With B3LYP-D4/C-PCM with 12 explicit outer waters, we obtain for aqueous [Cu(SO4)2]³⁻ (linear, singlet, ligand bound by 2 sulfuryl O; ligand, in any protonation state: sulfate) a mean bond length from Cu to the ligand's sulfuryl O of 1.893 Å, a number of H-bonds donated to outer-shell waters of 0.00 and a no. of H-bonds accepted from outer H₂O of 13.